DFT results

formula  symmetry  method  result
AgPbS3Sb  P2_1/c, No. 14  DFT-r2SCAN  EFG Vzz (Ag) 11.0 ×10²¹ V/m²; asymmetry parameter η of the Ag EFG tensor 0.96; EFG Vzz (Pb) -6.09 ×10²¹ V/m²; asymmetry parameter η of the Pb EFG tensor 0.59; EFG Vzz (Sb) -16.5 ×10²¹ V/m²; asymmetry parameter η of the Sb EFG tensor 0.41
Ti2Rh5Ga intermetallic  Pbam, No. 55  DFT-r2SCAN  EFG Vzz (Ti) -0.95 ×10²¹ V/m²; asymmetry parameter η of the Ti EFG tensor 0.23; absolute value of the nuclear quadrupole coupling constant of titanium 5.65 MHz; highest nuclear quadrupole resonance frequency of titanium 1.20 MHz; EFG Vzz (Ga) 3.57 ×10²¹ V/m²; asymmetry parameter η of the Ga EFG tensor 0.52
Hf4CNS2  P-3m1  DFT-r2SCAN  EFG Vzz (C) 0.45 ×10²¹ V/m²; asymmetry parameter η of the C EFG tensor 0.00; EFG Vzz (N) -0.15 ×10²¹ V/m²; asymmetry parameter η of the N EFG tensor 0.00; absolute value of the nuclear quadrupole coupling constant of nitrogen 0.075 MHz; highest nuclear quadrupole resonance frequency of nitrogen 0.056 MHz
yttrium rhodium phosphide Y3Rh7P2  Cmmm, No. 65  DFT-r2SCAN  EFG Vzz (P) -1.85 ×10²¹ V/m²; asymmetry parameter η of the P EFG tensor 0.04
cerium ruthenium bromide Ce6RuBr10  P-1, No. 2  r²SCAN+U  EFG Vzz (Ru) -22.5 ×10²¹ V/m²; asymmetry parameter η of the Ru EFG tensor 0.12; absolute value of the nuclear quadrupole coupling constant of ruthenium 250 MHz; highest nuclear quadrupole resonance frequency of ruthenium 74.9 MHz
C20H13ClS  P-1, No. 2  r²SCAN+rVV10  EFG Vzz (S) -24.5 ×10²¹ V/m²; asymmetry parameter η of the S EFG tensor 0.74; absolute value of the nuclear quadrupole coupling constant of sulfur 41.2 MHz; highest nuclear quadrupole resonance frequency of sulfur 22.4 MHz; EFG Vzz (Cl) 34.8 ×10²¹ V/m²; asymmetry parameter η of the Cl EFG tensor 0.12
Lu3Ru2Ge3  Cmcm  DFT-r2SCAN  EFG Vzz (Ru) -6.06 ×10²¹ V/m²; asymmetry parameter η of the Ru EFG tensor 0.54; absolute value of the nuclear quadrupole coupling constant of ruthenium 67.5 MHz; highest nuclear quadrupole resonance frequency of ruthenium 19.2 MHz
MgPt12In3  P4/mmm  DFT-r2SCAN  EFG Vzz (Mg) -0.08 ×10²¹ V/m²; asymmetry parameter η of the Mg EFG tensor 0.00; absolute value of the nuclear quadrupole coupling constant of magnesium 0.392 MHz; highest nuclear quadrupole resonance frequency of magnesium 0.118 MHz